{"formula": "GaN (gallium(III) nitride)", "case": "complex of Cd substituting for Ga and F substituting for N, charge 0, spin 1/2, about C1 symmetry, nucleus: Ga with 4 N at 1.93 to 1.96 Å, 3.12 Å from the atom with the most spin", "xc": "r2SCAN on HSE06 geometries", "remark": "this charge is never the stable one; the isotropic part lacks core polarization; in a test radical the isotropic part was over 25% off the all-electron value", "⁶⁹Ga isotropic hyperfine coupling [MHz]": 92.3, "⁶⁹Ga anisotropic hyperfine parameter b (A∥ = a + 2b) [MHz]": 3.60}